Formula & Case & Method & Remark & Result \\
\hline
monolayer WS2 on a polar monolayer of CuInP2Se6 & 2×2 on 1×1 cells, the polar layer strained to fit, the polar layer's dipole away from WS2, which lies on its side without the Cu & rev-vdW-DF2 with spin-orbit coupling & not checked against measurements & VBO (WS$_2$ − polar layer) 0.017 eV; E$_{VBM}$(WS$_2$) − E$_{vac}$(below the polar layer) -5.354 eV \\
SiO$_2$ on (110)-oriented silicon & interface 2 & HSE06 hybrid DFT & one small model of the interface; this method missed its lab check & VBO, Si relative to a-SiO$_2$, E$_v$(Si) − E$_v$(a-SiO$_2$) 3.60 eV; CBO, CBM of a-SiO$_2$ minus CBM of Si 2.75 eV \\
monolayer MoS2 on a polar monolayer of CuInP2Se6 & 2×2 on 1×1 cells, the polar layer strained to fit, the polar layer's dipole away from MoS2, which lies on its side without the Cu & rev-vdW-DF2 & not checked against measurements & VBO (MoS$_2$ − polar layer) -0.286 eV; E$_{VBM}$(MoS$_2$) − E$_{vac}$(below the polar layer) -5.701 eV; conduction band offset of MoS$_2$ relative to the polar layer 0.416 eV; conduction band edge E$_c$ of MoS$_2$ with respect to the vacuum level beneath the polar layer -3.974 eV \\
a stack of Al2SiO5 on GaN(0001) & interface 1, the Ga face, (0001), of GaN against Al2SiO5 & r2SCAN meta-GGA & one small model of the interface; the same calculation in HSE06 missed its lab check & ΔE$_V$ = E$_V$(GaN) − E$_V$(a-Al$_2$SiO$_5$) 0.51 eV; conduction band minimum of amorphous Al$_2$SiO$_5$ relative to the GaN conduction band minimum 1.75 eV \\
stack of amorphous HfO2 on amorphous SiO2 (model 2) & interface 2 & r2SCAN meta-GGA & one small model of the interface; the same calculation in HSE06 missed its lab check & VBM of a-HfO$_2$ referenced to the VBM of a-SiO$_2$ 0.43 eV; conduction band offset, E$_C$(a-SiO$_2$) − E$_C$(a-HfO$_2$) 1.49 eV \\
stack of SiO2 on Si3N4 (model 2) & interface 2 & HSE06 hybrid DFT & one small model of the interface; this method missed its lab check & VBM of a-Si$_3$N$_4$ referenced to the VBM of a-SiO$_2$ 2.62 eV; conduction band offset, E$_C$(a-SiO$_2$) − E$_C$(a-Si$_3$N$_4$) 0.41 eV \\
thin-film stack with amorphous La$_2$O$_3$ over amorphous HfO$_2$ & interface 2 & r2SCAN meta-GGA & one small model of the interface; the same calculation in HSE06 missed its lab check & VBM of a-La$_2$O$_3$ referenced to the VBM of a-HfO$_2$ 0.65 eV; conduction band offset, E$_C$(a-HfO$_2$) − E$_C$(a-La$_2$O$_3$) 0.06 eV \\
a stack of Al2O3 on 4H-SiC(0001) & interface 2, the C face, (000-1), of 4H-SiC against Al2O3 & r2SCAN meta-GGA & one small model of the interface; the same calculation in HSE06 missed its lab check & valence band offset (VBM of 4H-SiC less that of amorphous Al2O3) 2.01 eV; conduction band offset (CBM of amorphous Al2O3 less that of 4H-SiC) -0.24 eV \\